Simulation summary

We ran a collision-limit estimate on CCSD(T)//PBE0-D3(BJ) with Lindemann falloff on the gas-phase reaction Ti(C6H6)2 → Ti(C6H6) + C6H6 (remark: not checked against measurements; the program warned about an electronic state; a ground state's spin is unsure; the products need a change of spin) and found that its log10 of an upper bound on the rate constant in s⁻¹ (300 °C, in 100 Pa of N2) is -15.5.
We ran a collision-limit estimate on ωB97M(2)//PBE0-D3(BJ) with Lindemann falloff on the gas-phase reaction Ru(CH2CHCHCH2)(PhEt) → Ru(CH2CHCHCH2) + PhEt (PhEt: ethylbenzene) (remark: not checked against measurements; far from the other functionals) and found that its log10 of an upper bound on the rate constant in s⁻¹ (300 °C, in 100 Pa of N2) is -12.8.
We ran a collision-limit estimate on CCSD(T)//PBE0-D3(BJ) with Lindemann falloff on the gas-phase reaction Ti(CH3)2Cp2 → Ti(CH3)Cp2 + CH3 (remark: not checked against measurements) and found that its log10 of an upper bound on the rate constant in s⁻¹ (300 °C, in 100 Pa of N2) is 1.9.
We ran a collision-limit estimate on r2SCAN-D4//PBE0-D3(BJ) with Lindemann falloff on the gas-phase reaction cyclo[CH(SiCl3)CHCHCHCH] → cyclo[C(SiCl3)CHCHCHCH] + H (remark: not checked against measurements) and found that its log10 of an upper bound on the rate constant in s⁻¹ (300 °C, in 100 Pa of N2) is -12.5.
When the gas-phase reaction CH3C(CH2)NCH2 → CH3CCH2 + CH2N is calculated with a collision-limit estimate on PBE0-D3(BJ) with Lindemann falloff (remark: not checked against measurements), the log10 of an upper bound on the rate constant in s⁻¹ (300 °C, in 100 Pa of N2) is -12.3.
When the gas-phase reaction Ir(acac)(CO)2 → Ir(acac)(CO) + CO (acac: acetylacetonate) is calculated with a collision-limit estimate on ωB97M(2)//PBE0-D3(BJ) with Lindemann falloff (remark: not checked against measurements), the log10 of an upper bound on the rate constant in s⁻¹ (300 °C, in 100 Pa of N2) is -8.1.
We ran a collision-limit estimate on CCSD(T)//PBE0-D3(BJ) with Lindemann falloff on the gas-phase reaction vtms → Si(CH3)3 + CH2CH (vtms: vinyltrimethylsilane, SiC5H12) (remark: not checked against measurements) and found that its log10 of an upper bound on the rate constant in s⁻¹ (300 °C, in 100 Pa of N2) is -18.9.
When the gas-phase reaction Co(CO)3(NO) → Co(CO)2(NO) + CO is calculated with a collision-limit estimate on PBE0-D3(BJ) with Lindemann falloff (remark: not checked against measurements), the log10 of an upper bound on the rate constant in s⁻¹ (300 °C, in 100 Pa of N2) is 3.2.
We ran a collision-limit estimate on ωB97M(2)//PBE0-D3(BJ) with Lindemann falloff on the gas-phase reaction MoF3 → MoF2 + F (remark: not checked against measurements) and found that its log10 of an upper bound on the rate constant in s⁻¹ (300 °C, in 100 Pa of N2) is -34.0.
When the gas-phase reaction SiBr4 → SiBr3 + Br is calculated with a collision-limit estimate on r2SCAN-D4//PBE0-D3(BJ) with Lindemann falloff (remark: not checked against measurements), the log10 of an upper bound on the rate constant in s⁻¹ (300 °C, in 100 Pa of N2) is -15.8.
When the gas-phase reaction MoOI4 → MoI4 + O is calculated with a collision-limit estimate on PBE0-D3(BJ) with Lindemann falloff (remark: not checked against measurements), the log10 of an upper bound on the rate constant in s⁻¹ (300 °C, in 100 Pa of N2) is -24.0.
We ran a collision-limit estimate on CCSD(T)//PBE0-D3(BJ) with Lindemann falloff on the gas-phase reaction Al(N(CH3)2)2I → Al(N(CH3)2)I + N(CH3)2 (remark: not checked against measurements) and found that its log10 of an upper bound on the rate constant in s⁻¹ (300 °C, in 100 Pa of N2) is -14.5.
We ran a collision-limit estimate on PBE0-D3(BJ) with Lindemann falloff on the gas-phase reaction Si(CH3)3(OC(CF3)(CHC(CF3)(O))) → Si(CH3)3(OC(CF3)(CHCO)) + CF3 (remark: not checked against measurements) and found that its log10 of an upper bound on the rate constant in s⁻¹ (300 °C, in 100 Pa of N2) is -8.6.
We ran a collision-limit estimate on ωB97M(2)//PBE0-D3(BJ) with Lindemann falloff on the gas-phase reaction AlH(N(CH3)2)2 → Al(N(CH3)2)2 + H (remark: not checked against measurements) and found that its log10 of an upper bound on the rate constant in s⁻¹ (300 °C, in 100 Pa of N2) is -16.6.
When the gas-phase reaction WH2Cp2 → WCp2 + H2 is calculated with a collision-limit estimate on r2SCAN-D4//PBE0-D3(BJ) with Lindemann falloff (remark: not checked against measurements; the products need a change of spin), the log10 of an upper bound on the rate constant in s⁻¹ (300 °C, in 100 Pa of N2) is 2.7.
When the gas-phase reaction HF → F + H is calculated with a collision-limit estimate on PBE0-D3(BJ) with Lindemann falloff (remark: not checked against measurements), the log10 of an upper bound on the rate constant in s⁻¹ (300 °C, in 100 Pa of N2) is -42.8.
When the gas-phase reaction Ir(MeCp)(cod) → Ir(MeCp) + cod (cod: 1,5-cyclooctadiene) is calculated with a collision-limit estimate on ωB97M-V//PBE0-D3(BJ) with Lindemann falloff (remark: not checked against measurements; the products need a change of spin), the log10 of an upper bound on the rate constant in s⁻¹ (300 °C, in 100 Pa of N2) is -23.0.
When the gas-phase reaction CH3C(CH3)C(CH3)CH3 → CH3C(CH2)C(CH3)CH3 + H is calculated with a collision-limit estimate on ωB97M-V//PBE0-D3(BJ) with Lindemann falloff (remark: not checked against measurements), the log10 of an upper bound on the rate constant in s⁻¹ (300 °C, in 100 Pa of N2) is -15.2.
We ran a collision-limit estimate on PBE0-D3(BJ) with Lindemann falloff on the gas-phase reaction WOI4 → WI4 + O (remark: not checked against measurements) and found that its log10 of an upper bound on the rate constant in s⁻¹ (300 °C, in 100 Pa of N2) is -31.1.
We ran a collision-limit estimate on ωB97M(2)//PBE0-D3(BJ) with Lindemann falloff on the gas-phase reaction WOF4 → WOF3 + F (remark: not checked against measurements) and found that its log10 of an upper bound on the rate constant in s⁻¹ (300 °C, in 100 Pa of N2) is -30.4.
When the gas-phase reaction RhCl(CO)2 → Rh(CO)2 + Cl is calculated with a collision-limit estimate on r2SCAN-D4//PBE0-D3(BJ) with Lindemann falloff (remark: not checked against measurements), the log10 of an upper bound on the rate constant in s⁻¹ (300 °C, in 100 Pa of N2) is -17.1.
We ran a collision-limit estimate on ωB97M-V//PBE0-D3(BJ) with Lindemann falloff on the gas-phase reaction CH3C(O)CHO → OCHCO + CH3 (remark: not checked against measurements) and found that its log10 of an upper bound on the rate constant in s⁻¹ (300 °C, in 100 Pa of N2) is -12.7.
When the gas-phase reaction AlH2(EtCp) → AlH + EtCpH (EtCpH: 1-ethylcyclopentadiene) is calculated with transition-state theory on ωB97M(2)//PBE0-D3(BJ) with Lindemann falloff (remark: the same calculation in ωB97M-V missed its lab check on main-group rates; a bond opens before this saddle, over an unknown barrier), the log10 of an upper bound on the rate constant in s⁻¹ (300 °C, in 100 Pa of N2) is -6.2.
We ran a collision-limit estimate on ωB97M-V//PBE0-D3(BJ) with Lindemann falloff on the gas-phase reaction CH2CHI → CH2CH + I (remark: not checked against measurements) and found that its log10 of an upper bound on the rate constant in s⁻¹ (300 °C, in 100 Pa of N2) is -9.7.
We ran a collision-limit estimate on ωB97M-V//PBE0-D3(BJ) with Lindemann falloff on the gas-phase reaction CH2CHNCH2 → CH2CNCH2 + H (remark: not checked against measurements) and found that its log10 of an upper bound on the rate constant in s⁻¹ (300 °C, in 100 Pa of N2) is -19.0.
When the gas-phase reaction Ru(CO)4 → Ru(CO)3 + CO is calculated with a collision-limit estimate on CCSD(T)//PBE0-D3(BJ) with Lindemann falloff (remark: not checked against measurements), the log10 of an upper bound on the rate constant in s⁻¹ (300 °C, in 100 Pa of N2) is 2.1.
When the gas-phase reaction OCHCHCO → OCCHCO + H is calculated with a collision-limit estimate on ωB97M(2)//PBE0-D3(BJ) with Lindemann falloff (remark: not checked against measurements), the log10 of an upper bound on the rate constant in s⁻¹ (300 °C, in 100 Pa of N2) is -17.2.
When the gas-phase reaction Al(C2H5)2(MeCp) → Al(C2H5)2 + MeCp is calculated with a collision-limit estimate on CCSD(T)//PBE0-D3(BJ) with Lindemann falloff (remark: not checked against measurements), the log10 of an upper bound on the rate constant in s⁻¹ (300 °C, in 100 Pa of N2) is -9.6.
When the gas-phase reaction MoF5 → MoF4 + F is calculated with a collision-limit estimate on PBE0-D3(BJ) with Lindemann falloff (remark: not checked against measurements), the log10 of an upper bound on the rate constant in s⁻¹ (300 °C, in 100 Pa of N2) is -17.8.
We ran a collision-limit estimate on CCSD(T)//PBE0-D3(BJ) with Lindemann falloff on the gas-phase reaction Ru(EtCp)(dmpd) → Ru(EtCp) + dmpd (dmpd: 2,4-dimethylpentadienyl) (remark: not checked against measurements) and found that its log10 of an upper bound on the rate constant in s⁻¹ (300 °C, in 100 Pa of N2) is -27.5.
We ran a collision-limit estimate on r2SCAN-D4//PBE0-D3(BJ) with Lindemann falloff on the gas-phase reaction cyclo[C(C(CH3)2)CHCHC(CH2)CHCH] → cyclo[C(C(CH2)(CH3))CHCHC(CH2)CHCH] + H (remark: not checked against measurements) and found that its log10 of an upper bound on the rate constant in s⁻¹ (300 °C, in 100 Pa of N2) is -7.3.
When the gas-phase reaction BHCl2 → BHCl + Cl is calculated with a collision-limit estimate on r2SCAN-D4//PBE0-D3(BJ) with Lindemann falloff (remark: not checked against measurements), the log10 of an upper bound on the rate constant in s⁻¹ (300 °C, in 100 Pa of N2) is -32.5.